[HSE06-D3(BJ)//r2SCAN+rVV10] amorphous SiO2 with 4.1 OH/nm², full inhibitor layer of methoxytrimethylsilane (bound by SiMe3(OMe) + H* → SiC3H9* + CH4O), A = 1.45 nm², θ = 2.8 molecules nm⁻² (remark: r2SCAN+rVV10 missed its lab check on layers' densities and losses; one patch of a glass that a learned potential made; the slab has a lower form; this layer may not form): average reaction energy per molecule = -0.44 eV, re-adsorption reaction energy of the least strongly bound molecule = -0.18 eV
[rev-vdW-DF2//r2SCAN+rVV10] W (110), bare, full inhibitor layer of hexanethiol (bound by HexSH → C6H13S* + ½ H2), A = 1.48 nm², θ = 6.1 molecules nm⁻² (remark: r2SCAN+rVV10 missed its lab check on layers' densities and losses): average reaction energy per molecule = -2.52 eV, re-adsorption reaction energy of the least strongly bound molecule = -2.43 eV
[rev-vdW-DF2//r2SCAN+rVV10] Cu2O(100) with 5.6×10¹⁴ cm⁻² bridging OH (copper native oxide model), full inhibitor layer of 3-hexyne (bound by hexyne + H* → C6H11*), A = 1.43 nm², θ = 2.8 molecules nm⁻² (remark: r2SCAN+rVV10 missed its lab check on layers' densities and losses; this layer may not form): average reaction energy per molecule = -1.57 eV, re-adsorption reaction energy of the least strongly bound molecule = -1.63 eV
[r2SCAN+rVV10] amorphous Al2O3 with 7.2 OH/nm², full inhibitor layer of pinacolborane (bound by HBpin + H* → BC6H12O2* + H2), A = 1.11 nm², θ = 2.7 molecules nm⁻² (remark: this method missed its lab check on layers' densities and losses; one patch of a glass that a learned potential made; the slab has a lower form): average reaction energy per molecule = -1.68 eV, re-adsorption reaction energy of the least strongly bound molecule = -1.53 eV
[HSE06-D3(BJ)//r2SCAN+rVV10] amorphous HfO2 with 6.7 OH/nm², full inhibitor layer of imidazole (bound by imidazole + OH* → C3H3N2* + H2O), A = 1.19 nm², θ = 3.3 molecules nm⁻² (remark: r2SCAN+rVV10 missed its lab check on layers' densities and losses; one patch of a glass that a learned potential made; the full layer is unfavourable at 200 °C and 100 Pa): average reaction energy per molecule = 0.15 eV, re-adsorption reaction energy of the least strongly bound molecule = 0.41 eV
[rev-vdW-DF2//r2SCAN+rVV10] Si(100)-(2×1), with one Cl on each dimer atom, full inhibitor layer of aniline (bound by aniline + Cl* → C6H6N* + HCl), 1.18 nm² cell, 3.4 molecules per nm² (remark: r2SCAN+rVV10 missed its lab check on layers' densities and losses; this layer may not form): average reaction energy per molecule = 0.16 eV, re-adsorption reaction energy of the least strongly bound molecule = -0.02 eV
[optB88-vdW//r2SCAN+rVV10] pristine TiN(100), full inhibitor layer of trimethylamine (bound by NMe3 → C3H8N* + ½ H2), A = 1.78 nm², θ = 2.8 molecules nm⁻² (remark: r2SCAN+rVV10 missed its lab check on layers' densities and losses; its electronic state is in doubt; this layer may not form): average reaction energy per molecule = -0.45 eV, re-adsorption reaction energy of the least strongly bound molecule = -0.39 eV
[rev-vdW-DF2//r2SCAN+rVV10] Ru (0001), bare, full inhibitor layer of acetylacetone (enol) (bound by Hacac → C5H7O2* + ½ H2), A = 1.57 nm², θ = 2.5 molecules nm⁻² (remark: r2SCAN+rVV10 missed its lab check on layers' densities and losses): average reaction energy per molecule = -1.54 eV, re-adsorption reaction energy of the least strongly bound molecule = -0.87 eV